Simulation summary

C14H8Mn2N2O10 [P21/c] was studied in r2SCAN+rVV10, where its electric field gradient Vzz at N equals -7.86 ×10²¹ V/m², its EFG asymmetry parameter η at the N site equals 0.29, its size of the N NMR quadrupolar coupling CQ equals 3.89 MHz, its highest zero-field quadrupole resonance frequency of the N nuclei equals 3.20 MHz, its electric field gradient Vzz at Mn equals 2.64 ×10²¹ V/m² and its EFG asymmetry parameter η at the Mn site equals 0.95.
Within r2SCAN+U, YNMO [C2/m] is found to have an electric field gradient Vzz at Y of -8.94 ×10²¹ V/m², an EFG asymmetry parameter η at the Y site of 0.60, an electric field gradient Vzz at Ni of 2.60 ×10²¹ V/m², an EFG asymmetry parameter η at the Ni site of 0.11, a size of the Ni NMR quadrupolar coupling CQ of 10.2 MHz and a highest zero-field quadrupole resonance frequency of the Ni nuclei of 5.10 MHz.
Within r²SCAN, Nb5VRu6 [Immm] is found to have an electric field gradient Vzz at V of -2.17 ×10²¹ V/m², an EFG asymmetry parameter η at the V site of 0.91, a size of the V NMR quadrupolar coupling CQ of 2.72 MHz and a highest zero-field quadrupole resonance frequency of the V nuclei of 0.532 MHz.
B2DyRu [Pnma] was studied in r²SCAN, where its electric field gradient Vzz at Ru equals 6.45 ×10²¹ V/m², its EFG asymmetry parameter η at the Ru site equals 0.78, its size of the Ru NMR quadrupolar coupling CQ equals 71.7 MHz, its highest zero-field quadrupole resonance frequency of the Ru nuclei equals 19.6 MHz, its electric field gradient Vzz at B equals 0.28 ×10²¹ V/m² and its EFG asymmetry parameter η at the B site equals 0.86.
Within r2SCAN+rVV10, Ba4CaLa3Te8 [R-3m] is found to have an electric field gradient Vzz at Ca of 0.13 ×10²¹ V/m², an EFG asymmetry parameter η at the Ca site of 0.00, a size of the Ca NMR quadrupolar coupling CQ of 0.125 MHz, a highest zero-field quadrupole resonance frequency of the Ca nuclei of 0.027 MHz, an electric field gradient Vzz at La of 1.07 ×10²¹ V/m² and an EFG asymmetry parameter η at the La site of 0.40.
AuSBr [P21/c] was studied in r2SCAN+rVV10, where its electric field gradient Vzz at S equals -8.79 ×10²¹ V/m², its EFG asymmetry parameter η at the S site equals 0.09, its size of the S NMR quadrupolar coupling CQ equals 14.7 MHz, its highest zero-field quadrupole resonance frequency of the S nuclei equals 7.38 MHz, its electric field gradient Vzz at Br equals 48.1 ×10²¹ V/m² and its EFG asymmetry parameter η at the Br site equals 0.05.
Au5Mg2Rh [Pbam] was studied in r²SCAN, where its electric field gradient Vzz at Mg equals -0.29 ×10²¹ V/m², its EFG asymmetry parameter η at the Mg site equals 0.78, its size of the Mg NMR quadrupolar coupling CQ equals 1.41 MHz, its highest zero-field quadrupole resonance frequency of the Mg nuclei equals 0.387 MHz, its electric field gradient Vzz at Rh equals -4.67 ×10²¹ V/m² and its EFG asymmetry parameter η at the Rh site equals 0.12.
Ca2Ni5Si4 [Fmmm] was studied in r²SCAN, where its electric field gradient Vzz at Ca equals 1.64 ×10²¹ V/m², its EFG asymmetry parameter η at the Ca site equals 0.56, its size of the Ca NMR quadrupolar coupling CQ equals 1.62 MHz, its highest zero-field quadrupole resonance frequency of the Ca nuclei equals 0.336 MHz, its electric field gradient Vzz at Si equals -4.51 ×10²¹ V/m² and its EFG asymmetry parameter η at the Si site equals 0.65.
AuMg3Rh2Y3 [P-62m] was studied in r²SCAN, where its electric field gradient Vzz at Y equals 2.84 ×10²¹ V/m², its EFG asymmetry parameter η at the Y site equals 0.72, its electric field gradient Vzz at Mg equals -0.47 ×10²¹ V/m², its EFG asymmetry parameter η at the Mg site equals 0.55, its size of the Mg NMR quadrupolar coupling CQ equals 2.27 MHz and its highest zero-field quadrupole resonance frequency of the Mg nuclei equals 0.648 MHz.
B2GaNi8 [C2/m] was studied in r²SCAN, where its electric field gradient Vzz at Ga equals 2.54 ×10²¹ V/m², its EFG asymmetry parameter η at the Ga site equals 0.80, its size of the Ga NMR quadrupolar coupling CQ equals 10.5 MHz, its highest zero-field quadrupole resonance frequency of the Ga nuclei equals 5.79 MHz, its electric field gradient Vzz at B equals 0.35 ×10²¹ V/m² and its EFG asymmetry parameter η at the B site equals 0.58.
Within r2SCAN+U, Cu2CoSiO5 [C2/m] is found to have an electric field gradient Vzz at Co of 9.00 ×10²¹ V/m², an EFG asymmetry parameter η at the Co site of 0.18, a size of the Co NMR quadrupolar coupling CQ of 91.4 MHz, a highest zero-field quadrupole resonance frequency of the Co nuclei of 19.5 MHz, an electric field gradient Vzz at Si of -2.08 ×10²¹ V/m² and an EFG asymmetry parameter η at the Si site of 0.91.
Within r²SCAN, Pd4Te [Fdd2] is found to have an electric field gradient Vzz at Te of 8.78 ×10²¹ V/m² and an EFG asymmetry parameter η at the Te site of 0.59.
HgI3Mg [C2/m] was studied in r2SCAN+rVV10, where its electric field gradient Vzz at Mg equals 0.78 ×10²¹ V/m², its EFG asymmetry parameter η at the Mg site equals 0.23, its size of the Mg NMR quadrupolar coupling CQ equals 3.73 MHz and its highest zero-field quadrupole resonance frequency of the Mg nuclei equals 1.11 MHz.
Al9Sc2Ti [P4/mmm] was studied in r²SCAN, where its electric field gradient Vzz at Sc equals 0.49 ×10²¹ V/m², its EFG asymmetry parameter η at the Sc site equals 0.00, its size of the Sc NMR quadrupolar coupling CQ equals 2.59 MHz, its highest zero-field quadrupole resonance frequency of the Sc nuclei equals 0.555 MHz, its electric field gradient Vzz at Ti equals -0.91 ×10²¹ V/m² and its EFG asymmetry parameter η at the Ti site equals 0.00.
Within r2SCAN+rVV10, C6H6MnN4S2 [P21/c] is found to have an electric field gradient Vzz at Mn of 4.21 ×10²¹ V/m², an EFG asymmetry parameter η at the Mn site of 0.79, a size of the Mn NMR quadrupolar coupling CQ of 33.6 MHz and a highest zero-field quadrupole resonance frequency of the Mn nuclei of 9.19 MHz.
Within r²SCAN, ScSiW [Pnma] is found to have an electric field gradient Vzz at Si of -1.84 ×10²¹ V/m² and an EFG asymmetry parameter η at the Si site of 0.39.